revTPSS predicts that SrCaSn2O6 (Fm-3m) (at 2.5 GPa) has a CBM effective mass of 0.21 m_0.
PBEsol+U predicts that Be3CdO4 (I-42m) has an average volume per atom of 8.8 Å3/atom.
GLLB-SC predicts that monoclinic SnSi2O6 (C2/c) has a calculated electronic band gap of 6.20 eV.
DFT-PBE predicts that LiFeSnO4 (I-4m2) (remark: doubtful) has a directionally averaged hole effective mass (harmonic mean) of 1.684 m_0.
GW (G0W0@PBE) gives orthorhombic SnHfSi2O8 (Immm) a calculated electronic band gap of 4.60 eV.
DFT-PBE gives AgCuO (Cmme) (remark: doubtful: it includes the strain energy of another functional's geometry) a ΔEf of -0.23 eV atom⁻¹.
r2SCAN+rVV10 predicts that Ga5Al3Se8 (P3m1) has a CBM effective mass of 0.56 m_0.
DFT-PBE gives trigonal Zn2HgCdS4 (P3m1) an elastic modulus C13 of 39.64 GPa, an elastic modulus C33 of 113.1 GPa, an elastic modulus C44 of 18.70 GPa, a Poisson's ratio (Voigt–Reuss–Hill average) of 0.335, a polycrystalline longitudinal sound velocity of 4.138 km/s and a shear sound speed (polycrystalline) of 2.063 km/s.
DFT-PBE predicts that cubic CuY (Pm-3m) has a DOS near EF (about ±0.2 eV) of 0.597 states/eV per atom and a mean Fermi speed of 5.740 10⁵ m/s.
rev-vdW-DF2 gives orthorhombic As3AlB2N6 (Amm2) a ΔEf of 0.27 eV atom⁻¹.
SCAN predicts that B2 CoAl has a mean Fermi speed of 3.069 10⁵ m/s.
DFT-PBEsol predicts that H2CdGeO4 (Pm) has a directionally averaged hole effective mass (harmonic mean) of 1.520 m_0.
MACE-MPA-0 (machine-learned potential) gives a 2D form of Nb4Te3SSe4 (+1.6% uniaxial strain along the shortest lattice vector) a strain energy Es of -0.627 meV atom⁻¹ and a uniaxial stress (tension positive) of 0.202 N/m.
DFT-PBEsol predicts that rhombohedral Al3In2P4As (R3m) has a calculated electronic band gap of 1.27 eV.
DFT-PBEsol predicts that monoclinic B5NP4 (Cm) ([010] axis strained uniaxially by -2%) has a CBM effective mass of 0.39 m_0.
DFT-PBE gives trigonal ZnCd2S2Se (P3m1) ([11-20] axis strained uniaxially by +3.6%) a strain energy Es of 5.109 meV atom⁻¹ and a uniaxial stress σ (positive in tension) of 1.883 GPa.
HSE06+D3(BJ) predicts that orthorhombic GeSiO4 (C222_1) (+1% biaxial (010) strain at constant perpendicular cell length) has a calculated Eg^dir of 6.300 eV.
DFT-r2SCAN gives trigonal InB2N2P (P3m1) a calculated Eg^dir of 0.565 eV.
GFN1-xTB (tight binding) gives orthorhombic AlB3N3P (Pmm2) an average volume per atom of 11.7 Å3/atom.
DFT-r2SCAN predicts that orthorhombic AuBa2SbS4 (Pmmm) has a calculated density of 5.182 g/cm^3, a nearest-neighbor distance averaged over all atoms of 2.754 Å, an a-axis lattice constant of 4.235 Å, a unit-cell parameter b of 5.402 Å, a lattice parameter c of 10.11 Å and an average S-site bond length (6 nearest neighbors) of 3.090 Å.
DFT-PBE gives orthorhombic Sn2SSe (Pmm2) (lattice fixed to that of Pb2SSe) a nearest-neighbor distance averaged over all atoms of 2.843 Å and an average Sn-site bond length (6 nearest neighbors) of 3.074 Å.
DFT (LDA) gives hexagonal AlScY2O6 (P-6m2) an average volume per atom of 12.2 Å3/atom.
DFT-PBEsol predicts that a 2D form of GeSiCS has a nearest-neighbor distance averaged over all atoms of 1.964 Å, a vertical distance between the top and bottom atoms of 3.814 Å, an a-axis lattice constant of 3.304 Å and an average Ge-site bond length (3 nearest neighbors) of 2.085 Å.
PET-OMAD-S (machine-learned potential) predicts that tetragonal In4PAs2Sb (I-42m) has a GH of 25.16 GPa, an isotropic Young's modulus in the Voigt–Reuss–Hill (VRH) scheme of 65.27 GPa, an elastic modulus C11 of 76.25 GPa, an elastic modulus C12 of 43.12 GPa, an elastic modulus C13 of 42.78 GPa and an elastic modulus C33 of 72.38 GPa.